{"compound": "reaction Hf(NH2)Cp2Cl* → Hf(NH2)Cp2* + Cl* on Hf/N-terminated HfN(100)", "method": "rev-vdW-DF2", "d(Hf–Cl) at the transition state for the bond being cleaved [Å]": 3.35, "TS imaginary mode frequency with a frozen slab (absolute value) [1/cm]": 57, "net charge on the adsorbate at the saddle point (Bader partitioning) [e]": -1.38, "ZPE correction to E_a,fwd [eV]": -0.05}